Computed values

compound; symmetry; theory; result
tetragonal CuCoFeF6 (copper cobalt iron fluoride); P42nm; r²SCAN+U; μ_0M 0.22 T
monoclinic TlNpSnSe3 (thallium neptunium tin selenide); P21/m; r²SCAN+rVV10; μ_0M 0.26 T
cubic V-Ni-Pd compound VNi4Pd; F-43m; DFT (r2SCAN); "μ_0M 0.14 T; spin polarization of the density of states at the Fermi level -15 %"
tetragonal Li2UPuF8 (lithium uranium plutonium fluoride); I-4; r²SCAN+U; μ_0M 0.14 T
Ag2NiRhO4; P2/m; r²SCAN+U; "μ_0M 0.12 T; spin polarization of the density of states at the Fermi level 100 %"
orthorhombic Y-Ni-Pd compound YNi6Pd6; Immm; DFT (r2SCAN); "μ_0M 0.35 T; spin polarization of the density of states at the Fermi level -74 %"
monoclinic ZnInTiF6 (zinc indium titanium fluoride); C2/c; r²SCAN+U; μ_0M 0.078 T
tetragonal Cr-Mn-Pt compound CrMn2Pt; I4/mmm; DFT (r2SCAN); "μ_0M 0.89 T; spin polarization of the density of states at the Fermi level -3 %"